First-principles data

[HSE06] interstitial Fe atom near the interface of a Si₄O₅N₂ layer on Si(001), 0.2 Å into the Si from interface 2, bonded to 1 N + 4 Si at charge +2, bonded to 1 N + 5 Si at charge -1 (remark: one site in one model; this method missed its lab check): isotropic Fe-57 hyperfine coupling constant of the atom with the largest spin density, charge state +1 = -12.0 MHz
[r2SCAN ΔSCF on HSE06 geometries] Hf0.5Zr0.5O2/SiO2 on Si(001), O atom (bonded to 1 Hf at 1.93 Å and 1 Zr at 1.99 Å with an angle of 102°; 2.4 Å from the defect's centre; 0.2 Å into the amorphous SiO2 from the SiO2/Hf0.5Zr0.5O2 interface nearest the channel's lower face) at interstitial H (charge -1; 2.2 Å into the amorphous SiO2 from the SiO2/Hf0.5Zr0.5O2 interface nearest the channel's lower face) in a stack (remark: atoms' shifts narrowly missed their lab check; one small model of the interface): O 1s BE shift vs. the same atom without the defect = -2.12 eV
[r2SCAN ΔSCF on r2SCAN+rVV10 geometries] bare InP(110), surface In atom (bonded to 3 P, and to O of the adsorbate; 0.5 Å below the adsorbate-free surface's top heavy atom) beside intact adsorbed iPrOH, coverage 0.68 per nm² (remark: its lab check passed, but had no case like this): ΔBE(In 3d5/2) vs. the substrate peak = 0.13 eV, initial-state contribution to the In 3d5/2 core-level shift relative to the substrate peak = -0.14 eV, ΔBE_final(In 3d5/2) vs. substrate peak = 0.27 eV
[HSE06 on r2SCAN geometries] amorphous In-Ga-Zn oxide (In:Ga:Zn = 1:3:6), Zn atom (bonded to 3 O; to 4 O without the defect; 2.01 Å from the defect) at an O vacancy holding one H (charge -1; as H on metal; the missing O was bonded to 1 Ga and 3 Zn; nearest metals Zn at 1.5 Å, Ga at 1.7 Å, Zn at 2.0 Å, Zn at 2.3 Å and Ga at 3.4 Å) (remark: such values missed their lab check; a learned potential made the glass; metals trap two of the electrons, and in HSE06 such forms are almost never as stable as charge +1): ⁶⁷Zn C_Q = -17.4 MHz
[r2SCAN+rVV10//rev-vdW-DF2] CH4 adsorbed on Rh(100) (remark: the same calculation in rev-vdW-DF2 missed its lab check): adsorption energy ΔE_ads (exothermic negative) = -0.22 eV
[r2SCAN] a-InGaZnO₄ (low density, 4.75 g/cc), In atom (bonded to 5 O; 3.94 Å from the defect) at interstitial H (charge -1; as a hydroxyl; nearest metals In at 2.5 Å, Zn at 2.7 Å, Zn at 2.7 Å, In at 3.6 Å and Ga at 3.6 Å) (remark: such values missed their lab check, which had only other elements; a learned potential made the glass; metals trap two of the electrons, and in HSE06 such forms are almost never as stable as charge +1): C_Q(¹¹⁵In) = 96 MHz, electric-field-gradient (EFG) asymmetry η = 0.67
[RPBE on r2SCAN+rVV10 geometries] a shorted capacitor of wurtzite Al0.67Sc0.33N (0001) between Ti-ended TiN(111) electrodes, 8 cation planes thick, ordered alloy with zigzag chains of the rarer cation, rock-salt TiN strained to fit the film, abrupt single-domain model, with Ru in place of the metal of the electrode's first plane at its top interface, polarized toward the top interface (remark: not checked against measurements; the electrode is strained by up to 5.6%): out-of-plane internal field E_int in the film (positive if parallel to the polarization) = 5.8 MV/cm
[r2SCAN+rVV10//rev-vdW-DF2] the reaction IrCl* → Ir* + Cl* on Ir(111) precovered with 3.9 N per nm², 1.03 nm² cell (remark: this method puts whole depositions too far uphill): energy change of the surface reaction, each species adsorbed on its own = 1.03 eV
[r2SCAN+rVV10] 2-atom Ni cluster on TiN(111) capped by 1 ML F occupying the N sites of the following layer, lowest-energy geometry found, no chemical reaction with the support (remark: this method missed its lab check; rests on an intact structure that is metastable against reacting with the surface; an idealized termination): binding energy per atom relative to isolated adatoms (positive = bound) = 0.19 eV, energy to remove one atom from the cluster as an isolated adatom = 0.37 eV, formation energy per atom relative to the bulk metal = 3.44 eV, per-atom atomization energy of the supported cluster, to free atoms and the bare surface = 1.41 eV
[r2SCAN+rVV10] (NH₂ + H)/AlN(101̄0) (one Al-NH₂ bond per top Al, one N-H bond per top N), N atom (in C2H8AlN2; bonded to H, N and Al; accepting 2 H bonds from N, donating an H bond to N) of the adsorbed product of the step N-AlEt2* + N2H4 → N-AlEt(NHNH2)* + C2H6 (earlier: AlEt3 monomer binds at N-H and loses Et as C2H6), adsorbed at an areal density of 1.08/nm² (remark: the product may have lower forms): d_N-H = 1.02 angstrom, internuclear distance of the nitrogen-nitrogen bond = 1.45 angstrom, d_N-Al = 1.85 angstrom, minimum H···A hydrogen-bond distance with this atom as acceptor A and N as donor = 2.06 angstrom, H···N distance of the donated hydrogen bond = 2.19 angstrom, height z (z = 0 at the top heavy atom of the adsorbate-free surface) = 0.9 angstrom
[PBE0-D3(BJ)/SMD//B3LYP-D4 with no outer waters] the aqueous conversion of [La(C6H4O2)(OH)(H2O)4] (distorted pentagonal bipyramidal, singlet, ligand bound by 2 phenolic O) to [La(C6H4O2)(OH)(H2O)5] (dodecahedral, singlet, ligand bound by 2 phenolic O), balanced by liquid water; ligand, in any protonation state: catecholate (remark: not checked against measurements): standard Gibbs energy change (ΔG°, 25 °C) = 11.2 kJ/mol
[PBE0-D3(BJ)/SMD//B3LYP-D4] the aqueous oxidation of the Si-C bond of SiF3-CH2SiH3 (a cluster model of SiC or SiCO) by peracetic acid, 3 further explicit waters, etchant at 1 mol/L, an alternative to the lowest path found, multistep oxidation (remark: this method missed its lab check): largest free energy barrier at 25 °C measured from the reactants or any preceding minimum = 108.1 kJ/mol
[ωB97M(2) with measured sublimation enthalpies] reaction Co(Me-amd)2(g) + 7/4 BH3(g) → Co(s) + 7/4 BH2N(C(CH3)(NCH3))(CH3)(g) + 1/4 N2(g) + CH4(g), Me-amd: N,N'-dimethylacetamidinate (remark: the same calculation in ωB97M-V missed its lab check): ΔH_298K for the reaction = -4.29 eV
[r2SCAN+rVV10] adsorbed Ni atom on suspended monolayer GeSe with the puckered, black-phosphorus-like structure: stable defect charge q (EF = midgap) = 0.00 e
[r2SCAN] amorphous indium-gallium oxide (1:2 In:Ga), O atom (bonded to 2 In and 2 Ga; 3.19 Å from the defect) at an O vacancy (charge +2; the missing O was bonded to 2 In and 1 Ga; nearest metals Ga at 2.2 Å, In at 2.5 Å, Ga at 2.5 Å, In at 2.9 Å and In at 3.5 Å) (remark: not checked against measurements; a learned potential made the glass; without the cell's charged background, about 0.2 eV higher per unit of positive charge; with the core hole its sign may differ): O 1s XPS binding energy shift (initial-state approximation) referenced to the mean of all O sites in the defect-free film = 0.46 eV, O 1s binding energy shift without final-state effects, relative to the same atom in the absence of the defect = 0.09 eV
[r2SCAN-D4//ωB97X-D3(BJ)] gas-phase dissociative ionization e⁻ + W(CO)4(NCMe) → W(CO)3(NCMe)⁺ + CO + 2 e⁻, NCMe: acetonitrile (remark: not checked against measurements): reaction threshold energy from thermochemistry at 0 K = 9.15 eV
[r2SCAN+rVV10] orthorhombic Sb2Se3 in Pnma, Si on Se's site, on the 4c site with 3 Sb neighbours at a mean 2.87 Å: d_min(Si–Sb), q = -2 = 2.65 angstrom, off-centre displacement of the Si atom at charge -2 = 0.21 angstrom
[HSE06] O_i near the Al₂O₃/GaN(0001) interface, 3.8 Å into a-Al₂O₃ from interface 1, Ga-face GaN(0001)/a-Al₂O₃, bonded to 2 Al + 1 O for q = 0, to 3 Al for q = -2 (remark: one site in one model; a metastable level; this method missed its lab check): -1/-2 CTL referenced to the VBM of amorphous Al₂O₃ = 1.70 eV, CTL (-1/-2) depth below the a-Al₂O₃ CBM = 3.73 eV
[r2SCAN+rVV10] amorphous In2O3, one H2O molecule, at one cell's lowest site, centred 2.03 Å from the nearest atom of the undisturbed glass, closest contact H to O 1.31 Å (remark: not checked against measurements; a learned potential made the glass; bonds of the glass change; for the intact gas, which may also react with the glass; the energy may include a settling of the glass): ΔE_sol (free gas → dissolved state, negative if exothermic) = -0.16 eV, change in zero-point energy on dissolution = 0.07 eV
[r2SCAN+rVV10] (101̄0) surface of β-Si₃N₄ with NH₂ and NH coverages of 4.5 and 4.5 nm⁻², surface N atom (bonded to 2 H and Si, and to In of the adsorbate; donating 2 H bonds to N; 0.1 Å above the adsorbate-free surface's top heavy atom) beside intact adsorbed InMe3, adsorbed at an areal density of 0.76/nm²: d_N-H = 1.02 angstrom, d_N-Si = 1.76 angstrom, N–In bond length to the adsorbate = 2.35 angstrom, closest H···N contact among donated hydrogen bonds = 1.99 angstrom
[B2GP-PLYP-D3(BJ)//ωB97X-D3(BJ)] gas-phase dissociative ionization e⁻ + W(CO)5(NMe3) → W(CO)5 + NMe3⁺ + 2 e⁻ (remark: not checked against measurements): reaction threshold energy from thermochemistry at 0 K = 9.46 eV
[r2SCAN] amorphous indium-zinc oxide (1:5 In:Zn), Zn atom (bonded to 4 O; 3.77 Å from the defect) at an O vacancy (charge +2; the missing O was bonded to 2 In and 2 Zn; nearest metals In at 2.4 Å, In at 2.5 Å, Zn at 2.6 Å, Zn at 2.6 Å and Zn at 3.4 Å) (remark: such values missed their lab check; a learned potential made the glass): ⁶⁷Zn C_Q = 15.6 MHz, electric-field-gradient (EFG) asymmetry η = 0.34
[r2SCAN on HSE06 geometries] h-BN in P6₃/mmc, (O_N–O_N) defect complex, at the measured lattice, charge -1, spin 1/2, about C1 symmetry, nucleus: O with 2 B at 1.40 to 1.41 Å, part of the defect, 1.41 Å from the atom with the most spin: e²qQ/h for ¹⁷O = 6.08 MHz, N↑ − N↓ in the atom's Voronoi cell = 0.079 electrons
[HSE06] 4H-CSi, vanadium replacing silicon paired with fluorine replacing carbon, 4H polytype, q = +2, S = 1, C(h) and Si(k) sites, near-C1: total spin population on the C atoms = -0.03 electrons, total spin population on the F atoms = 0.05 electrons, total spin population on the Si atoms = 0.08 electrons, total spin population on the V atoms = 1.91 electrons